First-principles data

1. GeMgNi2 (P63/mmc): r²SCAN energy of formation -0.3 eV per atom